Compound, System, Functional, Remark, Result
"MoSi2(110) surface step SiHF2(a) → SiF2(a) + H(a) (tetragonal phase, Mo/Si-terminated)", -, optB88-vdW//rev-vdW-DF2, not checked against measurements, ΔE_rxn (species adsorbed separately) 0.02 eV
β-Si3N4(0001) surface with 6.0 NH2 groups and 6.0 NH groups per nm², "etch step (*N)TiF3 + HCl(g) → *NH + TiClF3(g) (HCl breaking the last Ti-N back bond; once the site has reacted with 2 HF; Ti in place of the reacting Si atom; the site also has a dative bond to *NH; the site also has a dative bond to *NH2), 1.50 nm² cell", RPBE//r2SCAN+rVV10, not checked against measurements; the reference surface relaxed to a lower form, net energy change from isolated reactants to isolated products -1.70 eV; ΔE (separated reactants → adsorbed products) 0.00 eV; desorption energy E_des of the volatile product -1.70 eV
reaction Rh(acac)(cod)* → Rh(cyclo[CCH2CH2CHCHCH2CH2CH])(acac)* + H* on Rh(211), "acac: acetylacetonate, cod: 1,5-cyclooctadiene", rev-vdW-DF2, "this method puts whole depositions too far uphill; an adsorbate's ring lies on the surface, and has nearly left its metal", ΔE_rxn (species adsorbed separately) -0.44 eV
the reaction CH3CCH* + O* → CH2CCH* + OH* on Ir(100), -, optB88-vdW//rev-vdW-DF2, not checked against measurements, ΔE_rxn (species adsorbed separately) -0.13 eV
amorphous SiO2 with one OH group per six Si atoms (Si36O75H6 model), "reaction Si-OH + H2S → Si-SH + H2O of one molecule with one Si-OH bond, at one 1.62 Å bond picked as typical, with the attacked Si bonded to 4 O, and the leaving O to 1 H and 1 Si at an angle of 114° to the bond", r2SCAN on r2SCAN+rVV10 geometries, the same calculation in r2SCAN+rVV10 missed its lab check on reaction energies; the glass is a bond-switching model, E(reacted glass) + E(gas-phase by-product) − E(pristine glass) − E(gas-phase reactant) 0.83 eV
Si3H8* + Cl* → SiH3SiH2SiH2* + HCl* on Si-terminated tetragonal WSi2(112) at a precoverage of 8.0 Cl/nm², 1.24 nm² cell, r2SCAN+rVV10//rev-vdW-DF2, not checked against measurements; the surface itself rearranges; the layer rearranges into a lower form than its reference; the layer has a lower arrangement that the search missed; may include a further rebuilding of the surface, ΔE_rxn (species adsorbed separately) 1.08 eV
"Ge(111), with one H on each top Ge atom", "etch step (*Ge)3GeH + Cl2(g) → (*Ge)2GeHCl + *GeCl (Cl2 breaking the Ge-Ge back bond), 1.25 nm² cell", HSE06-D3(BJ)//r2SCAN+rVV10, not checked against measurements, reaction energy ΔE at the best site identified (product minus isolated reactants) -0.42 eV
the reaction CH3CH2I* → C2H5* + I* on Mo(110) precovered with 2.9 (CH3)3CN per nm², 1.75 nm² cell, RPBE//rev-vdW-DF2, not checked against measurements, ΔE_rxn (species adsorbed separately) -1.31 eV